Task: estimate the GGA-PBEsol result for Bi₂SrBaO₆ (space group Cm, no. 8) (remark: doubtful: the cell and its end members may not have kept one structure).
Answer: energy of mixing from BaBiO3 and SrBiO3 in the C2/m structure 3.594 meV/atom